Simulation summary

Q: What does DFT (PBEsol) give for AsNb2P (space group Cm)?
A: The mean atomic volume is 16.3 A^3/atom.

Q: What does PBE+D3(BJ) give for MoReS2Te2 (space group P-6m2) (at 3 GPa)?
A: The mean atomic volume is 19.8 A^3/atom.

Q: What does DFT (PBEsol) give for O8SiTiZr2 (space group Cmmm) (-2% uniaxial strain parallel to [100])?
A: The electron effective mass is 1.54 m0.

Task: estimate the PBE0@PBE result for Ge3Si5 (space group Cm) (+0.75% uniaxial strain parallel to [100]).
Answer: calculated E_g^dir 1.996 eV